First-principles data

crystal	symmetry	system	theory	net μ_spin per cell [μB]	highest spin moment of any atom [μB]
rhombohedral BaTl2Cr2O8	R-3m	O_i^0, 26-atom supercell	r²SCAN+rVV10	2	1.528